Q: What does PBEsol give for Al4CN2Se in I-42m?
A: The formation energy is -0.8 eV per atom.

Q: What does RPA@r2SCAN give for Co3Re in P63/mmc (remark: doubtful: it includes the strain energy of another functional's geometry)?
A: The formation energy is 0.1 eV per atom.

Q: What does r2SCAN give for NiPd3Au3Al in C222?
A: The formation energy is -0.3 eV per atom.

Task: estimate the r2SCAN result for WCrZr2N4 in C2/m.
Answer: formation energy -1.2 eV per atom